Calculated properties

DFT-PBEsol run on RhCo₂Ni(100) surface (I4/mmm), thickness t = 3.6 Å finished: work function φ = 4.84 eV
DFT-r2SCAN run on ZrPd₆In (P4/mmm) finished: a-axis length = 4.004 angstrom, c-axis length = 7.980 angstrom, crystallographic density Dx = 10.96 g cm⁻³, mean nearest-neighbour (NN) spacing = 2.815 angstrom, average distance between Zr and its 12 nearest neighbours = 2.816 angstrom
DD-RSH-CAM run on Be8SeO7 (P3m1) finished: theoretical band gap Eg = 7.04 eV
DFT-HSE06 run on Ti₃CrN₄ (R-3m), neutral antisite titanium on the chromium sublattice (Ti(Cr)), supercell size: 32 atoms, reference: pure elements (remark: doubtful: it includes the strain energy of another functional's geometry) finished: E_form = -1.98 eV
DFT-r2SCAN run on Rh₂Al₅ (P6₃/mmc), molybdenum on the rhodium site (Mo(Rh)) (12-fold site), substituted fraction x = 1/8 finished: substitution energy = 2.71 eV
DFT (LDA) run on LaFeSi₃(100) surface (I4mm), thickness t = 8.3 Å finished: work function φ = 4.11 eV
DFT-HSE06 run on Pd₃Te₂(010) surface (Ibam), thickness t = 21.9 Å finished: work function φ = 4.81 eV
r2SCAN+D3(BJ) run on WMo₂ReSe₈ (Pm) finished: formation energy = -0.56 eV atom⁻¹
DFT-HSE06 run on Sc₆Si₂C(111) surface (Fm-3m), thickness t = 20.0 Å finished: theoretical band gap Eg = 0.00 eV
DFT-r2SCAN run on Cd₇STe₆ (R3m) finished: a-axis length = 4.569 angstrom, c-axis length = 78.39 angstrom
DFT-PBEsol run on InGa₃BP₅(11-20) surface (R3m), thickness t = 5.7 Å (remark: doubtful: the cells may differ in a second way, such as a distortion that only some of them made, so their differences needn't come from the stated change) finished: VBM depth below vacuum = 5.04 eV
MGGAC run on Li₃PrSb₂(10-10) surface (P-3m1), thickness t = 3.9 Å finished: magnetic moment per atom = 0.34 Bohr magnetons per atom
rev-vdW-DF2 run on CoPS3 (C2/m), sheet, 2 layers finished: conduction band minimum below the vacuum level = 5.00 eV
MACE-MPA-0 (machine-learned potential) run on BaZnS2 (P42/m) finished: G_VRH = 10.85 GPa, modulus of elasticity (Hill average) = 28.25 GPa, second-order elastic constant C11 = 39.44 GPa, second-order elastic constant C12 = 9.95 GPa, second-order elastic constant C13 = 17.44 GPa, second-order elastic constant C33 = 49.61 GPa
ωB97X run on NaLiZnTe₂ (P3m1), rubidium on the sodium site (Rb(Na)), substituted fraction x = 1/9 finished: theoretical largest energy gap near the Fermi level = 6.014 eV, theoretical energy gap between occupied and unoccupied states = 6.014 eV
OFR2 run on MgYCu (P-62m) finished: formation energy = -0.22 eV atom⁻¹
MS-PBEl run on FeNi2 (P-62m), (10-10) surface, 17.6 Å film finished: DOS within ~0.2 eV of EF = 0.888 states/eV per atom, electron spin polarization in an energy window around EF = -64.44 %, largest on-site spin moment = 3.033 μB
DFT-PBEsol run on WRu₄Al₃ (I4/mmm) finished: DOS within ~0.4 eV of EF = 0.384 states/eV per atom
DFT-r2SCAN run on Hf2AlN MAX phase (P63/mmc) finished: formation energy = -1.17 eV atom⁻¹
DFT-PBEsol run on Y₅CuGa₄(101) surface (P4/mmm), thickness t = 6.8 Å finished: DOS within ~0.2 eV of EF = 0.862 states/eV per atom
DFT-PBEsol run on Ba₂Au₃ (R-3m) finished: lowest zone-centre optic mode frequency (negative when imaginary) = 39.86 cm^-1
r2SCAN+SOC run on Rh₆Al₂B (Fm-3m) finished: DOS within ~0.4 eV of EF = 0.699 states/eV per atom
HSE12 run on Pd5Au (C2/m) finished: theoretical band gap Eg = 0.00 eV
PET-OMat-S (machine-learned potential) run on Cs₄TeHI (I4mm) finished: lowest zone-centre optic mode frequency (negative when imaginary) = 23.23 cm^-1
DFT-PBEsol run on ZnGaNO(010) surface (Pmc2₁), thickness t = 11.2 Å finished: conduction band minimum below the vacuum level = 4.75 eV
DFT-r2SCAN run on HfZr₂Pd₄As₄ (P1), neutral antisite palladium on the zirconium sublattice (Pd(Zr)) (5-fold site), supercell size: 33 atoms, reference: pure elements finished: E_form = 2.86 eV
DFT-PBEsol run on CdSnAsSb (Cm) finished: Debye temperature from elastic wave velocities = 183.6 K
DFT (LDA) run on Cs₄HgP₂ (R-3m), neutral antisite phosphorus on the mercury sublattice (P(Hg)), cell size N_atoms = 28 (remark: doubtful) finished: theoretical largest energy gap near the Fermi level = 0.565 eV
DFT-r2SCAN run on Zr₂FePd₉ (P4/mmm), neutral vacancy on the palladium sublattice (V(Pd)) (site 2 of 4), cell size N_atoms = 24 finished: mean outward relaxation of the nearest neighbours around the defect = -0.022 angstrom, displacement d_max of the most displaced host atom = 0.038 angstrom
DFT-HSE06 run on Ge₂HfTiO₆ (R3m) finished: theoretical band gap Eg = 3.50 eV
DFT-PBEsol run on ScSeS (C2/m), (001) surface, 15.1 Å film finished: specific surface energy = 0.38 J/m2
DFT-PBEsol run on ZrTi₃Au₄ (P4mm), neutral vacancy on the zirconium sublattice (V(Zr)), cell size N_atoms = 32 finished: DOS within ~0.4 eV of EF = 0.745 states/eV per atom